Ba$_2$Ta$_3$O$_9$ in P$\bar{3}$m1 | DFT (r2SCAN) | bulk modulus: 208 GPa
La2NiZn in Amm2 | DFT (r2SCAN) | bulk modulus: 42 GPa
BaMnTeO$_6$ in P312 | r2SCAN, from the elastic constants | longitudinal sound speed of a polycrystal: 5.64 km/s | shear sound speed of a polycrystal: 2.98 km/s | Debye temperature from the elastic constants: 398 K
La$_4$Sb$_2$Te in I4/mmm | r2SCAN+rVV10 | calculated band gap: 0.00 eV
TaNb$_2$In in Cmmm | DFT (r2SCAN) | density: 10.60 g/cm³ | energy above competing phases: 52 meV/atom | cohesive energy: 5.83 eV/atom | states at Fermi level: 0.83 per eV per atom
BaAg in Pnma | r2SCAN+rVV10 | spin polarisation of the current, negative for the minority spin: 0.00 % | root-mean-square Fermi velocity: 3.64 10⁵ m/s | lowest plasma frequency of any direction: 2.30 eV | resistivity times mean free path: 29.8 10⁻¹⁶ Ω m² | resistivity times mean free path, along the best axis: 25.5 10⁻¹⁶ Ω m² | resistivity times mean free path, along the worst axis: 33.3 10⁻¹⁶ Ω m²
CuGeAsTe in R3m | Boltzmann equation in the hybrid HSE06 | share of the lattice thermal conductivity that is tunnelling between modes at 300 K by the Boltzmann equation in HSE06: 0.41 % | mean width of the phonons, as a share of their frequency, at 300 K by the Boltzmann equation in HSE06: 0.92 %
Ga$_2$AlN$_3$ in Imm2 | r2SCAN+rVV10 | formation energy: -1.01 eV per atom
Sc2RhIn in P4/mmm | r2SCAN+rVV10 | formation energy: -0.79 eV per atom
Sc(TeO3)F in Pnna | hybrid DFT (HSE06) | calculated least direct gap: 4.76 eV
Fe4RhGe in P4/mmm, (110) surface | DFT (r2SCAN) | surface energy: 1.76 J/m²
Cu$_2$ScTe$_3$ in C2/m | DFT (r2SCAN) | bulk modulus: 40 GPa
PbLu$_2$S$_4$ in Pnma | r2SCAN+rVV10 | formation energy: -1.88 eV per atom
(100) CaCoSi$_2$ surface in Cmcm, non-spin-polarized | DFT (r2SCAN) | work function: 3.89 eV
(112) Fe$_6$IrSi surface in P4/mmm | DFT (r2SCAN) | surface energy: 2.23 J/m²
LaSiO3F in P-62c | DFT (r2SCAN) | lattice thermal conductivity along a at 300 K by the Boltzmann equation in r2SCAN: 2.06 W/(m K) | lattice thermal conductivity along b at 300 K by the Boltzmann equation in r2SCAN: 2.06 W/(m K) | lattice thermal conductivity along c at 300 K by the Boltzmann equation in r2SCAN: 1.94 W/(m K) | free path beyond which half of the heat is carried at 300 K by the Boltzmann equation in r2SCAN: 19.5 nm | mean lattice thermal conductivity with one isotope of each element at 300 K by the Boltzmann equation in r2SCAN: 2.04 W/(m K) | share of the heat-carrying phonons' scattering that is by four-phonon collisions at 300 K by the Boltzmann equation in r2SCAN: 9.8 %
(10$\bar{2}$) Pb$_2$P$_2$S$_6$ surface in P2$_1$/c | r2SCAN+rVV10 | surface energy: 0.29 J/m²
Cr2Sb2O11 in R32 | HSE06+D3 (remark: with a line 85% as strong at 986 cm⁻¹) | frequency of the strongest Raman line in HSE06: 327 cm⁻¹
La$_5$Te$_5$S$_2$ in C2/m | r2SCAN+rVV10 | density: 5.82 g/cm³ | energy above competing phases: 41 meV/atom | cohesive energy: 5.35 eV/atom | states at Fermi level: 0.18 per eV per atom
Sc$_2$SO$_6$ in P2$_1$2$_1$2$_1$, temperature: 300 | hybrid DFT (HSE06) | lattice thermal conductivity along c at 300 K by the Boltzmann equation in HSE06: 4.81 W/(m K)
phenakite-type BeP$_2$N$_4$ | a calculation of effective masses (r2SCAN on HSE06's structure, without spin-orbit coupling) | distance from the electrons' edge to the other spin's: 0.00 eV | electrons' distance to the next band at their edge: 0.67 eV | holes' least distance to the next band, among the states near their edge: 0.33 eV | hole mass in the lightest direction: 0.92 mₑ | hole mass in the heaviest direction: 1.86 mₑ | distance from the holes' edge to the other spin's: 0.00 eV
(01$\bar{1}$1) TaMo$_3$Ga$_2$C$_2$ surface in P3m1 | DFT (r2SCAN) | surface energy: 2.02 J/m²
RhAs in Pnma | DFT (r2SCAN) | depth of absorption at 30.4 nm by TDDFT: 16.3 nm | depth of absorption at 58.4 nm by TDDFT: 8.2 nm | reflectance at 30.4 nm by TDDFT: 1 % | reflectance at 58.4 nm by TDDFT: 20.9 %
Zr$_3$Ni$_3$Sb$_4$ in I$\bar{4}$3d | strained cells' stresses (r2SCAN) | longitudinal modulus, as AMSET was given it: 220 GPa